First-principles data

Formula; Symmetry; Case; Theory; Result
GaPd2Dy; #62; (101) surface, Dy termination above Dy and Pd2Ga; DFT (r2SCAN); change in distance of the outermost Dy atoms from the slab midplane on relaxation -0.23 Å
2H delafossite silver aluminium oxide; -; (21-30) surface, AgO2 termination above 2 Al; DFT (r2SCAN); "change in distance of the outermost Ag atoms from the slab midplane on relaxation 0.10 Å; change in distance of the outermost O atoms from the slab midplane on relaxation -0.01 Å"
L12-ordered Pt3Ni; -; (111) surface, Pt3Ni termination above Pt3Ni; DFT (r2SCAN); "change in distance of the outermost Ni atoms from the slab midplane on relaxation -0.03 Å; change in distance of the outermost Pt atoms from the slab midplane on relaxation 0.00 Å"
CaO2 (calcium dioxide); #33; (100) surface, O termination above Ca; DFT (r2SCAN); change in distance of the outermost O atoms from the slab midplane on relaxation -0.96 Å
SnB4S7; #31; (210) surface, S termination above BS and S; DFT (r2SCAN); change in distance of the outermost S atoms from the slab midplane on relaxation 0.22 Å
Ce2N2Se; #164; (01-11) surface, N termination above Ce; DFT (r2SCAN); change in distance of the outermost N atoms from the slab midplane on relaxation -0.25 Å
Sc5Ga3; P63/mcm; (11-22) surface, ending in Ga over 2 Sc; DFT (r2SCAN); change in distance of the outermost Ga atoms from the slab midplane on relaxation -0.36 Å
Co2TaB; #14; (011) surface, B termination above Co; DFT (r2SCAN); change in distance of the outermost B atoms from the slab midplane on relaxation -0.21 Å
α-calcium metal; -; (111) surface, Ca termination above Ca; DFT (r2SCAN); change in distance of the outermost Ca atoms from the slab midplane on relaxation -0.05 Å
LaRuBN; P4/nmm; (110) surface, ending in half a plane of LaBN over Ru; DFT (r2SCAN); "change in distance of the outermost La atoms from the slab midplane on relaxation -0.15 Å; change in distance of the outermost B atoms from the slab midplane on relaxation -0.38 Å; change in distance of the outermost N atoms from the slab midplane on relaxation -0.11 Å"
SrZnNiP2O8; #2; (010) surface, Zn termination above O, O, O, P and O; r2SCAN+U; change in distance of the outermost Zn atoms from the slab midplane on relaxation -0.74 Å
arsenopyrite-type rhodium diantimonide; -; (010) surface, Sb termination above Rh; DFT (r2SCAN); change in distance of the outermost Sb atoms from the slab midplane on relaxation 0.00 Å